Calculated properties

We ran PBEsol on AgAuIn4Pd6 (space group P3m1, No. 156) and found that its k (589 nm) is 3.103 and its k (193 nm) is 1.705.

We ran r2SCAN on AsW (space group Pnma, No. 62) (remark: doubtful: two programs disagree under PBEsol) and found that its k (589 nm) is 2.948.

When Tl4CdHgSi2Se8 (space group P-42m) (on the lattice of Tl4CdHgSi2Te8) is calculated with HSE06 (remark: doubtful), the k (589 nm) is 0.166.

We ran PBEsol on B4TaW2 (space group Immm, No. 71) (under +3.38% shear between [100] and [010]) (remark: doubtful: two programs disagree under PBEsol) and found that its k (589 nm) is 4.513 and its k (193 nm) is 2.294.

When BaHgKSb (space group P4/nmm, No. 129) is calculated with HSE06 (remark: doubtful), the k (589 nm) is 1.976.

When ordered W0.75Mo0.25O3 (space group I4mm, No. 107) (-2.4% [100] uniaxial strain) is calculated with evGW0@r²SCAN (remark: doubtful), the k (589 nm) is 0.033.

We ran Hartree-Fock on Ag4C4N4STe3 (space group Pm, No. 6) (biaxial ε∥ = +3%, (001) plane) (remark: doubtful) and found that its k (589 nm) is 0.000.

When bcc Cr (biaxial ε∥ = -0.5%, (001) plane) is calculated with PBEsol (remark: doubtful: two programs disagree under PBEsol), the k (589 nm) is 4.197 and the k (193 nm) is 1.855.

When Co2Pb2Ti3Zr (space group Pm, No. 6) is calculated with PBEsol (remark: doubtful: two programs disagree under PBEsol), the k (589 nm) is 3.142.

We ran SOGGA on AsIn3PSb (space group Pm, No. 6) (-2.4% [100] uniaxial strain) (remark: doubtful) and found that its k (589 nm) is 1.515.

When Al2As3In4Sb3 (space group P-4m2, No. 115) is calculated with PBEsol (remark: doubtful), the k (589 nm) is 1.310.

We ran PBEsol on Bi2O6Sr (space group P-31m, No. 162) (remark: doubtful: two programs disagree under PBEsol) and found that its k (589 nm) is 0.260.

When B2FeMo2 (space group P4/mbm, No. 127) (biaxial ε∥ = +2.4%, (110) plane) is calculated with PBEsol (remark: doubtful: two programs disagree under PBEsol), the k (589 nm) is 3.769 and the k (193 nm) is 2.636.

We ran PBEsol on Au2CdGeS4 (space group Pmn21, No. 31) (constrained to the Ag2CdGeS4 lattice) (remark: doubtful) and found that its k (589 nm) is 0.412.

We ran r2SCAN on Ba2O5Y2 (space group P21/c, No. 14) (constrained to the Ba2Bi2O5 lattice) and found that its k (589 nm) is 0.000.

We ran PBEsol on Cd3HgS3Se (space group P4/mmm) (remark: doubtful: two programs disagree under PBEsol) and found that its k (589 nm) is 0.406.

When Lu3Sb4Sc (space group Pm-3m, No. 221) is calculated with rMS-RPBEl (remark: doubtful), the k (589 nm) is 2.129.

We ran PBEsol on B4Hf2Nb (space group Immm, No. 71) (remark: doubtful: two programs disagree under PBEsol) and found that its k (589 nm) is 3.080.

We ran M06-HF on HNaSe (space group P4mm, No. 99) and found that its k (589 nm) is 0.000 and its k (193 nm) is 0.000.

When Cd3MgSe2Te2 (space group Cmm2, No. 35) is calculated with PBEsol (remark: doubtful), the k (589 nm) is 0.214.

We ran HSEsol on As4S3Se2 (space group C2/c, No. 15) (remark: doubtful) and found that its k (589 nm) is 0.350.

We ran evGW0@r²SCAN on AsS3Sn (space group C2/m, No. 12) (remark: doubtful) and found that its k (589 nm) is 0.000 and its refractive index at a wavelength of 193 nm is 1.740.

We ran DD-r²SCANH on Ag3CuS2 (space group I41/a, No. 88) (biaxial ε∥ = +0.8%, (001) plane) (remark: doubtful) and found that its k (589 nm) is 0.137.

When PTa (space group I41md, No. 109) ((100)-plane biaxial strain: +3%, cell clamped out of plane) is calculated with PBEsol (remark: doubtful: two programs disagree under PBEsol), the k (589 nm) is 2.539.

When Ca3Ga3Sn2VO14 (space group P321) (on the lattice of Ca3Al3Sn2VO14) is calculated with HSE06 (remark: doubtful), the k (589 nm) is 0.000.

When B4Mo3Pt (space group Pmmm, No. 47) (+1.5% [100] uniaxial strain) is calculated with r2SCAN (remark: doubtful: two programs disagree under PBEsol), the k (589 nm) is 3.790 and the k (193 nm) is 2.320.

When CrO6Zn3 (space group R3, No. 146) is calculated with PBEsol (remark: doubtful: two programs disagree under PBEsol), the k (589 nm) is 1.243.

When MnCo2Ge (space group Fm-3m) is calculated with PBEsol (remark: doubtful: two programs disagree under PBEsol), the k (589 nm) is 3.611.

We ran PBEsol on AsFe (space group I41md, No. 109) (remark: doubtful: two programs disagree under PBEsol) and found that its k (589 nm) is 2.629.

When ordered Ta3Al0.5Ga0.5 (space group Amm2, No. 38) is calculated with r2SCAN (remark: doubtful: two programs disagree under PBEsol), the k (589 nm) is 3.374 and the k (193 nm) is 2.386.

We ran r2SCAN on Co3Pt2PdNi2 (space group Pmmm) (+2.4% uniaxial strain along [001]) (remark: doubtful: two programs disagree under PBEsol) and found that its k (589 nm) is 4.549.

When Al2N2NbW3 (space group P3m1, No. 156) is calculated with r2SCAN (remark: doubtful: two programs disagree under PBEsol), the k (589 nm) is 2.219.